r2SCAN gives triclinic CsRh(HF2)F4 [P-1] an electric field gradient (EFG) Vzz at hydrogen nuclei of 0.84 ×10²¹ V/m², a (Vxx − Vyy)/Vzz at the H site of 0.32, a H quadrupolar coupling constant CQ (absolute value) of 0.058 MHz and a highest zero-field quadrupole resonance frequency of the H nuclei of 0.048 MHz.
r²SCAN+U+rVV10 predicts that triclinic TlCu2MoCl8 [P-1] has a total magnetic moment per atom of 0.0 μB per atom.
r²SCAN+rVV10 predicts that monoclinic MnTi2Te6 [C2/m] has a mean Mn Bader volume of 12.3 Å^3, a mean Ti Bader volume of 10.9 Å^3 and a mean Te Bader volume of 35.0 Å^3.
r²SCAN shifted to the HSE06 gap predicts that monoclinic Bi2MgO5 [P21/c] has a RI at 589 nm (almost normal to the bc plane) of 2.29, a principal index of refraction at λ = 589 nm with vibration direction 3° from c of 2.53 and an index of refraction along b at a wavelength of 589 nm of 2.67.
r2SCAN predicts that tetragonal Eu2PtN2 [I4/mmm] has a heat of formation of -1.1 eV/atom.
r²SCAN+U predicts that orthorhombic Cs2PuO3 [Cmc21] has a total magnetic moment per atom of 0.0 μB per atom.
r2SCAN predicts that tetragonal Sr2Rh4SnGe3 [P-4m2] has a modulus of rigidity of 39.2 GPa, a tensile modulus of 105 GPa, a Poisson ratio of 0.34, a ρ_calc of 7.87 g/cm^3, a bulk modulus −V(∂P/∂V) of 113 GPa and an elastic anisotropy index Aᵁ of 0.31.
r2SCAN gives monoclinic Sm2DyErN4 [P2/m] an electron band mass of 0.17 m_0.